NaBa4Al2B8O18Br3 (space group P4_2nm) by HSE06 => theoretical min. direct gap 5.00 eV, theoretical band gap with SOC 4.98 eV
C10H18Cl4CoN2O2 (space group P-1) by r2SCAN+rVV10 => theoretical min. direct gap 2.21 eV
KAg2LaCl6 (space group R3) by HSE06 => theoretical min. direct gap 3.96 eV, theoretical band gap with SOC 3.91 eV
UGeO4 (space group I4_1/amd) by HSE06 => theoretical min. direct gap 3.07 eV
LiCdMoF6 (space group P-31c) by r2SCAN+U => theoretical min. direct gap 3.24 eV
Sr2HgF6 (space group Immm) by HSE06 => theoretical min. direct gap 5.05 eV, theoretical band gap with SOC 4.87 eV, theoretical SOC-corrected minimum direct gap 4.90 eV
Tl2PbPuF8 (space group Pmmm) by HSE06 => theoretical min. direct gap 2.73 eV
CsKSnI4 (space group I4mm) by HSE06 => theoretical min. direct gap 1.22 eV, theoretical band gap with SOC 0.99 eV, theoretical SOC-corrected minimum direct gap 0.99 eV
C2H14Cl2CuN10O14 (space group P-1) by r2SCAN+rVV10 => theoretical min. direct gap 2.04 eV
Ge4Te9 (space group Pca2_1) by HSE06 => theoretical min. direct gap 1.12 eV, theoretical band gap with SOC 1.00 eV, theoretical SOC-corrected minimum direct gap 1.00 eV
C7H3Cl2NO (space group P-1) by HSE06 => theoretical min. direct gap 4.16 eV, theoretical band gap with SOC 4.03 eV
Na2LiCoF6 (space group I4/m) by HSE06 => theoretical min. direct gap 5.32 eV, theoretical band gap with SOC 5.24 eV
As2OS2 (space group P1) by HSE06 => theoretical min. direct gap 1.99 eV, theoretical band gap with SOC 1.81 eV
Sc4C3 (space group I-43d) by GW (G₀W₀@r2SCAN) => theoretical min. direct gap 1.04 eV, VBM quasiparticle weight Z 0.73, Z_CBM 0.73
K3Y3SnS8 (space group R-3m) by HSE06 => theoretical min. direct gap 1.68 eV, theoretical band gap with SOC 1.64 eV, theoretical SOC-corrected minimum direct gap 1.64 eV
C5H13Cl3N2Zn (space group P2_1) by HSE06 => theoretical min. direct gap 6.76 eV, theoretical band gap with SOC 6.70 eV
Rb2NaScBr6 (space group Fm-3m) by HSE06 => theoretical min. direct gap 4.52 eV, theoretical band gap with SOC 4.41 eV, theoretical SOC-corrected minimum direct gap 4.41 eV
LuOsH5 (space group Cmcm) by HSE06 => theoretical min. direct gap 2.67 eV, theoretical band gap with SOC 2.39 eV, theoretical SOC-corrected minimum direct gap 2.53 eV
C8H9N3O3 (space group P2_1) by HSE06 => theoretical min. direct gap 2.65 eV, theoretical band gap with SOC 2.65 eV
C10H15N3OS (space group P-1) by HSE06 => theoretical min. direct gap 4.20 eV, theoretical band gap with SOC 4.11 eV
K2FeF5 (space group C2/m) by HSE06 => theoretical min. direct gap 5.35 eV
Y3AlS6 (space group Cmc21) by HSE06 => theoretical min. direct gap 3.22 eV, theoretical band gap with SOC 3.21 eV
Na3TiCl7 (space group Cm) by r2SCAN+rVV10 => theoretical min. direct gap 1.65 eV
Ba3GaAs3 (space group Cmce) by HSE06 => theoretical min. direct gap 1.10 eV, theoretical band gap with SOC 1.05 eV